First-principles data

## Si₃₂P₄O₇₄ supercell representing PSG with Si/P = 8, reaction P-O + CH3OH → P-OCH3 + H-O of one molecule with one P-O bond, at one 1.56 Å bond picked as typical, with the attacked P bonded to 4 O, and the leaving O to 1 P and 1 Si at an angle of 124° to the bond
r2SCAN+rVV10 results
remark: the glass is a bond-switching model; the highest of 2 saddles; the H passes by way of another atom; a higher saddle may lie on the way
zero-point correction to ETS, with the free gas and the empty glass as reference: -0.04 eV

## BPSG oxide with atomic ratios B/Si = 3/14 and P/Si = 2/14 (simulation cell Si₂₈B₆P₄O₇₅), reaction Si-O + CH3OH → Si-OCH3 + H-O of one molecule with one Si-O bond, at one 1.6 Å bond picked as typical, with the attacked Si bonded to 4 O, and the leaving O to 2 Si at an angle of 138° to the bond
r2SCAN+rVV10 results
remark: the glass is a bond-switching model; a higher saddle may lie on the way
zero-point correction to ETS, with the free gas and the empty glass as reference: -0.01 eV

## Si₄₆N₃₂C₂₆H₂₈ model of a-SiCN:H at 21 at% H, reaction Si-H + H2 → Si-H + H2 of one molecule with one Si-H bond, at one 1.49 Å bond picked as typical, with the attacked Si bonded to 1 H, 1 N and 2 C, and the leaving H to 1 Si
r2SCAN+rVV10 results
remark: the glass is a bond-switching model; other bonds change too; this glass's gap and easiest reactions may be those of defects
zero-point correction to ETS, with the free gas and the empty glass as reference: 0.10 eV

## (0001)-oriented beta-Si₃N₄ with surface concentrations of 6.0 NH₂/nm2 and 6.0 NH/nm2, reaction N-InMe2* + N2H4 → N-InMe(NHNH2)* + CH4 (co-reactant's ligand exchange; following N-H* + InMe3 → N-InMe2* + CH4; the grafted In is bonded to one N and two NH2 of the surface), 1.50 nm² cell
r2SCAN+rVV10 results
ZPE contribution to the barrier height measured from the separated reactants: -0.15 eV
zero-point energy correction to the reaction energy (separated reactants to separated products): -0.07 eV

## GeSe₂ (amorphous), reaction Se-Se + H2 → Se-H + H-Se of one molecule with one Se-Se bond, at one 2.34 Å bond picked as typical, with the attacked Se bonded to 1 Se and 1 Ge, and the leaving Se to 1 Se and 1 Ge at an angle of 102° to the bond
r2SCAN+rVV10 results
remark: a learned potential made the glass; other bonds change too
zero-point correction to ETS, with the free gas and the empty glass as reference: 0.08 eV

## As₂Se₃ (amorphous), reaction Se-Se + H2 → Se-H + H-Se of one molecule with one Se-Se bond, at one 2.36 Å bond picked as typical, with the attacked Se bonded to 1 Se and 1 As, and the leaving Se to 1 Se and 1 As at an angle of 108° to the bond
r2SCAN+rVV10 results
remark: a learned potential made the glass; other bonds change too
zero-point correction to ETS, with the free gas and the empty glass as reference: 0.09 eV

## Ge(100)-(2×1):I with one I on each dimer atom, etch step (*Ge)2(*GeI)GeI + I(g) → (*Ge)2GeI2 + *GeI• (I• breaking the Ge-Ge dimer bond), 1.28 nm² cell
r2SCAN+rVV10 results
remark: its electronic state is in doubt; without the halogen atom's spin-orbit coupling
ZPE correction to ETS (referenced to separated reactants): -0.01 eV

## unpassivated TiN(100) surface, reaction AlCl3 → AlCl2* + Cl* (dissociative adsorption), 1.16 nm² cell
r2SCAN+rVV10 results
zero-point vibrational energy (ZPVE) correction to the TS energy, relative to the separated reactants: 0.02 eV
zero-point correction to ΔE_rxn, from the separated reactants to the product: 0.02 eV

## Hf₂Si₂O₅N₂ (amorphous), reaction Hf-O + NH3 → Hf-NH2 + H-O of one molecule with one Hf-O bond, at one 2.02 Å bond picked for a low transition state, with the attacked Hf bonded to 6 O, and the leaving O to 2 Hf at an angle of 104° to the bond
r2SCAN+rVV10 results
remark: a learned potential made the glass; other bonds change too; rough, as the saddle's unstable mode wasn't resolved; includes a lasting rearrangement of the glass
zero-point correction to ETS, with the free gas and the empty glass as reference: 0.04 eV

## borosilicate glass with four B to 15 Si (modelled as Si30B8O72), reaction Si-O + HCl → Si-Cl + H-O of one molecule with one Si-O bond, at one 1.63 Å bond picked for a low product, with the attacked Si bonded to 4 O, and the leaving O to 1 B and 1 Si at an angle of 137° to the bond
r2SCAN+rVV10 results
remark: the glass is a bond-switching model; rough, as the saddle's unstable mode wasn't resolved
zero-point correction to ETS, with the free gas and the empty glass as reference: 0.03 eV

## fluorinated rutile SnO₂ (110) facet with 9.3 × 10¹⁴ F atoms/cm², ligand transfer F* + AlCl(CH3)2 → Cl* + AlF(CH3)2, which hands Cl to a top Sn atom (originally bonded to 5 O and 1 F), 1.29 nm² cell
r2SCAN+rVV10 results
remark: a structure isn't fully relaxed; its electronic state is in doubt; other bonds change too; sensitive to the slab's thickness; the saddle covers only part of the step
ZPE correction to ETS (referenced to separated reactants): 0.00 eV